Computed values

When BaHg₂ZnTe₄ (barium mercury zinc telluride) [I4̄2m] is calculated with r2SCAN+rVV10, the magnetization M is 0.00 Bohr magnetons per atom.